Calculated properties

A P$_\text{O}$ center in alpha-aluminum(III) oxide (space group R$\bar{3}$c) (C2-symmetric defect with net charge 0) was studied in RPBE at r2SCAN's lattice, where its average distance between the defect P atom and 2 neighboring Al atoms equals 2.102 Å.